When Ta2TiMoS8 [Pmm2] (+1% biaxial strain in the (010) plane) is calculated with r2SCAN+D3(BJ), the lattice parameter a is 3.305 Å, the unit-cell parameter b is 12.14 Å, the unit-cell edge length c is 5.787 Å, the crystal density is 5.451 g/cc, the mean nearest-neighbor separation is 2.443 Å and the shortest Ta nearest-neighbour distance is 2.457 Å. We ran r²SCAN on TaNbO4 [P21/c] (-3% uniaxial strain along [100]) and found that its lattice parameter a is 5.558 Å, its unit-cell parameter b is 5.040 Å, its unit-cell edge length c is 5.675 Å, its crystal density is 8.013 g/cc, its mean nearest-neighbor separation is 1.999 Å and its shortest O nearest-neighbour distance is 1.997 Å. We ran GGA-PBEsol on HgZn₃S₂Te₂ [P3m1, trigonal] (-1% equibiaxial strain in (0001)) and found that its lattice parameter a is 4.053 Å, its unit-cell edge length c is 13.82 Å, its crystal density is 6.046 g/cc, its mean nearest-neighbor separation is 2.448 Å, its shortest Hg nearest-neighbour distance is 2.491 Å and its first-shell Hg bond distance (max.) is 2.747 Å. When ordered Cd₀.₇₅Zn₀.₂₅S [P4̄3m, cubic] is calculated with GGA-PBEsol, the lattice parameter a is 5.705 Å, the crystal density is 4.748 g/cc, the mean nearest-neighbor separation is 2.406 Å, the shortest S nearest-neighbour distance is 2.340 Å and the first-shell S bond distance (max.) is 2.517 Å.